Simulation summary

| compound | symmetry | theory | density of states N(E) averaged over approximately E_F ± 0.4 eV [states/eV per atom] | spin polarization near the Fermi level [%] | maximum site-projected spin moment [μ_B] |
|---|---|---|---|---|---|
| LiTl2TiCl6 | R-3 | DFT (LDA) | 0.406 | 95.13 | 0.930 |